Computed values

Q: What does r2SCAN with HSE06 band edges give for N on O's site in BaCO3 (Pmmn) (site 4e at 0.25 0.55 0.63)?
A: The number of unpaired spins in charge state +1 is 0.00, the number of unpaired spins in charge state 0 is 1 and the number of unpaired spins in charge state -1 is 0.00.

Task: estimate the r2SCAN with HSE06 band edges result for a N-on-O substitution in tetragonal SrTiO3 (site 4a at 0 0 0.25) (remark: By its imaginary polar vibration the perfect crystal would distort at 0 K, and these numbers are for the undistorted form).
Answer: number of unpaired spins in charge state +3 2, number of unpaired spins in charge state +2 1, number of unpaired spins in charge state +1 0.00 and number of unpaired spins in charge state -1 0.00

Q: What does r2SCAN with HSE06 band edges give for an O-on-N substitution in Sr5Ti2N6 (C2/c, no. 15) (site 8f at 0.06 0.48 0.38) (remark: further charges may be stable)?
A: The number of unpaired spins in charge state +1 is 0.00 and the number of unpaired spins in charge state 0 is 1.

Task: estimate the r2SCAN+rVV10 with HSE06 band edges result for Si on Sb's site in SbOF3 (P-1) (site 2i at 0.03 0.03 0.21) (remark: further charges may be stable).
Answer: number of unpaired spins in charge state 0 1 and number of unpaired spins in charge state -1 0.00